| compound | case | theory | remark | C_Q (e²qQ/h) of ⁶⁷Zn [MHz] |
|---|---|---|---|---|
| InGaZnO4 quenched into the amorphous state at 3 K ps⁻¹ | Zn atom (bonded to 4 O at 1.89 to 2.02 Å), sample 7, generated by quenching, no defect introduced | r2SCAN with semicore states | such values missed their lab check; a learned potential made the glass; the sign means little, as η is near 1 | 20.0 |